## scandium aluminum nitride Sc5AlN6 [P-3m1, #164]
r2SCAN results
bulk modulus: 219 GPa

## AsSiW6 [Pm-3, #200]
PBEsol results
bulk modulus: 283 GPa

## titanium aluminum nitride Ti7AlN2 [Fm-3m, #225]
PBEsol results
bulk modulus: 174 GPa

## ScGaAl2N4 [P3m1]
PET-OMat-S (machine-learned potential) results
bulk modulus: 165 GPa